Calculated properties

CsTa3Se6 [P-62m] by r²SCAN -> formation energy from the elements -1.1 eV atom⁻¹
Ta3ScN6 [P1] by r²SCAN -> formation energy from the elements -1.4 eV atom⁻¹
Tl2Ge2S3 [R-3m] by vdW-DF3-opt2 -> formation energy from the elements -0.3 eV atom⁻¹
Pd2La3KTe3 [P-3m1] by r2SCAN+rVV10 -> formation energy from the elements -1.4 eV atom⁻¹
SnRu2Dy2 [Immm] by r²SCAN -> formation energy from the elements -0.5 eV atom⁻¹
Dy2CdO2(BH4)2Br2 [P-3] by r2SCAN+rVV10 -> formation energy from the elements -1.2 eV atom⁻¹
tetragonal SnTiO3 by r²SCAN -> formation energy from the elements -2.5 eV atom⁻¹
K2S3O10 [P-1] by r2SCAN+rVV10 -> formation energy from the elements -1.7 eV atom⁻¹